Simulation summary

When MgPbSSe [P3m1] is calculated with PET-OMAD-S (machine-learned potential), the energy of formation is -0.76 eV per atom. When potassium dichloroargentate [P-3m1] is calculated with PW91, the energy of formation is -1.33 eV per atom. We ran PET-MAD-S 1.6 (machine-learned potential) on Ge5Si11 [Pm] and found that its energy of formation is 0.02 eV per atom. We ran PET-OMat-S (machine-learned potential) on In7AlP7As [Pm] and found that its energy of formation is -0.27 eV per atom.